First-principles data

When a Co atom (bonded to 3 C and H, and to N of the surface) of intact adsorbed CoCp(CO)2 on bare TiN(100) (coverage 0.86 per nm²) is calculated with RPBE ΔSCF on r2SCAN+rVV10 geometries (remark: its lab check passed, but had no case like this; partly dissociated, with a bond stretched by over 18%; its calibration, in a metal, may not carry over; less sure for a transition metal in a compound), the E_B(Co 2p3/2) (E_F = 0, calibrated to one experimental line) is 779.28 eV.
We ran RPBE ΔSCF on r2SCAN+rVV10 geometries on a surface Co atom (bonded to H and 9 Co, and to O of the adsorbate; 0.1 Å above the adsorbate-free surface's top heavy atom) beside the adsorbed product of the step OH* → O* + H* (earlier: OH is adsorbed alone) on bare Co(0001) (coverage 1.19 per nm²) (remark: its calibration, in a metal, may not carry over; the product may have lower forms; about the mean of a spin-split line) and found that its E_B(Co 2p3/2) (E_F = 0, calibrated to one experimental line) is 778.26 eV.
We ran r2SCAN ΔSCF on r2SCAN+rVV10 geometries on a Co atom (bonded to 4 C and Co) of intact adsorbed dicobalt hexacarbonyl tert-butylacetylene on pristine (0001) facet of β-phase Si3N4 (areal coverage of 0.67 per square nanometer) (remark: its lab check passed, but had no case like this; the surface is metastable, as it has a lower form; partly dissociated, with a bond stretched by over 18%; its calibration, in a metal, may not carry over; at best metastable, as a reacted form is lower; a bond of the surface opens; less sure for a transition metal in a compound) and found that its Co 2p3/2 binding energy (referenced to the vacuum level of the adsorbate-free surface, calibrated to one measured line) is 786.19 eV.
We ran RPBE ΔSCF on r2SCAN+rVV10 geometries on a surface Co atom (bonded to 7 Si, and to N of the adsorbate; 0.4 Å below the adsorbate-free surface's top heavy atom) beside intact adsorbed benzotriazole on adsorbate-free (111) surface of CoSi2 with Si/Co/Si as its top three atomic layers (areal coverage of 0.91 per square nanometer) (remark: its lab check passed, but had no case like this; its calibration, in a metal, may not carry over) and found that its E_B(Co 2p3/2) (E_F = 0, calibrated to one experimental line) is 778.65 eV.
When a Co atom (bonded to 7 C, and to 2 Hf of the surface) of intact adsorbed CoCp(CO)2 on bare monoclinic HfO2(001) (coverage 0.95 per nm²) is calculated with HSE06 ΔSCF on r2SCAN+rVV10 geometries (remark: its lab check passed, but had no case like this; the surface is metastable, as it has a lower form; its calibration, in a metal, may not carry over; a bond of the surface opens; less sure for a transition metal in a compound), the Co 2p3/2 binding energy (referenced to the vacuum level of the adsorbate-free surface, calibrated to one measured line) is 785.23 eV.
We ran r2SCAN ΔSCF on r2SCAN+rVV10 geometries on a Co atom (in C5H5Co; bonded to 5 C, and to 4 Mo of the surface) of the adsorbed product of the step CoCp2 → Co(C5H5)* + C5H5* on clean Mo(110) surface (areal coverage of 0.89 per square nanometer) (remark: its lab check passed, but had no case like this; its calibration, in a metal, may not carry over; the product may have lower forms; less sure for a transition metal in a compound) and found that its E_B(Co 2p3/2) (E_F = 0, calibrated to one experimental line) is 778.56 eV.